crystal  symmetry  theory  charge-current spin polarization P_j (majority spin positive) [%]  smallest principal plasma frequency [eV]  highest Drude plasma frequency along any direction [eV]  ρλ figure of merit [10⁻¹⁶ Ω m²]  product of bulk resistivity and mean free path along the most favourable axis [10⁻¹⁶ Ω m²]  resistivity times electron mean free path along the axis where the product is largest [10⁻¹⁶ Ω m²]
MoMnRuRh  P4mm  r²SCAN  0.0  3.91  5.69  8.5  7.1  14.1